Calculated properties

Task: estimate the AM05 result for aluminum-site gallium (site 1 of 2) in In5Al2Sb7 (Cm) (1 out of 6) (remark: doubtful: it includes the strain energy of another functional's geometry).
Answer: ΔE_sub -0.1 eV

Q: What does rSCAN give for Na2CuCaYS4 (P-42m)?
A: The calculated electronic band gap is 1.8 eV.

Task: estimate the PBEsol result for a film, in (101) orientation, of NbPd (thickness ≈ 9 Å, indexed as {111} in the underlying cubic cell).
Answer: cell length a 2.779 Å, b 4.927 Å, nearest-neighbor distance averaged over all atoms 2.743 Å and thickness between the outermost atoms 6.843 Å

Task: estimate the PBEsol+DMFT result for chromium-site manganese (6-fold site) in Cr3AgO8 (P-1) (1 out of 9).
Answer: largest persistent d-electron local moment in the paramagnet 3.757 μ_B and highest instantaneous on-site magnetic moment of the d electrons 3.862 μ_B

Q: What does PBEsol give for CmCdO2 (P4/mmm) (remark: doubtful)?
A: The density of electronic states g(E) within roughly 0.4 eV on either side of the Fermi level is 0.774 states/eV per atom and the degree of spin polarisation around E_F is -73.23 %.

Task: estimate the rSCAN result for neutral antisite indium on the antimony sublattice in InAl3As3Sb (Amm2) (32-atom supercell, elemental reference states) (remark: doubtful: it includes the strain energy of another functional's geometry).
Answer: formation energy E_f 2.4 eV

Q: What does LAK give for Ti2RhPtGa2 (P-6m2)?
A: The density of electronic states g(E) within roughly 0.4 eV on either side of the Fermi level is 0.590 states/eV per atom.

Q: What does r2SCAN give for the (100) face of MnAg3S4 (I-42m) (14.0 Å thick film)?
A: The nearest-neighbor distance averaged over all atoms is 2.278 Å, the slab thickness d between the centres of the outermost atoms is 14.50 Å and the minimum interatomic distance is 2.129 Å.

Task: estimate the PBEsol result for In substituting for Sn in Zn2SnGeAs4 (I-4) (1 in 5) (remark: doubtful).
Answer: ΔE_sub 0.1 eV

Task: estimate the LDA result for LiAgHgBr4 (I-4).
Answer: average electron effective mass 0.25 m_0

Task: estimate the r2SCAN result for a neutral Sb vacancy (site 7 of 7) in In4Ga3Sb7 (Imm2) (28-atom cell).
Answer: calculated energy gap between occupied and unoccupied states 0.000 eV

Q: What does CAM-B3LYP give for neutral antisite antimony on the indium sublattice (site 7 of 8) in ordered InP0.875Sb0.125 (R3m) (48-site supercell)?
A: The calculated widest DOS gap near the Fermi level E_F is 2.111 eV and the calculated energy gap between occupied and unoccupied states is 2.111 eV.